Computed values

At the PBEsol level, Cd2S3SeZn2 in C2 shows an electron effective mass of 0.12 mₑ.
According to PBEsol, Al2C2Sr in P-3m1 has an electron effective mass of 0.34 mₑ.